DFT results

crystal & space group & case & functional & remark & magnetization M [μB/atom] \\
\hline
LaNi5 & P6/mmm & on the lattice of PuNi5 & PBEsol & - & 0.19 \\
La2NiO4 & I4/mmm & - & LDA+U & not the ground state & 0.29 \\
NdCN$_2$F & #63 & - & PBEsol & - & 0.60 \\
Mn$_3$B & #62 & - & r2SCAN & - & 2.45 \\
MnNi$_5$Cu$_6$ & #71 & at 6 GPa & r2SCAN+rVV10 & - & 0.49 \\
CsUAuSe$_3$ & #63 & - & r2SCAN & - & 0.33 \\
MnAuSe$_4$ & #10 & spins parallel & HSE12s & - & 0.66 \\
Na2CuF4 & P21/c & +2.4% biaxial strain in the (010) plane & PBEsol+U & - & 0.14 \\